Simulation summary

zinc-blende SiGe (F-43m, cubic), S atom occupying a Si lattice site (SSi), an ordered alloy, charge +1, spin 1/2, about Td symmetry, nucleus: Ge with 3 Si at 2.39 Å and 1 S at 2.51 Å, with the most spin, mean of 4 alike; r2SCAN on HSE06 geometries (remark: the isotropic part lacks core polarization); isotropic hyperfine coupling A<sub>iso</sub> of the ⁷³Ge nucleus -18.0 MHz; anisotropic ⁷³Ge hyperfine coupling constant b (A∥ = a + 2b) -6.00 MHz